Calculated properties

Cu2GaInO4 [P-3m1] ((10-10) plane strained biaxially by +2.4%) was studied in GGA-PBE, where its cell parameter along the c axis equals 11.93 angstrom, its D_calc equals 5.944 g/cm3, its mean nearest-neighbour (NN) spacing equals 1.944 angstrom, its minimum distance from O to its nearest neighbors equals 1.891 angstrom, its maximum distance from O to its first-shell neighbors equals 2.122 angstrom and its (10-10) out-of-plane strain equals -2.266 %.
Within DFT-LDA, Cs2F12Zn3Zr [R-3m] ((0001) plane strained biaxially by +3.6%) is found to have a volume per atom of 16.3 Å^3/atom.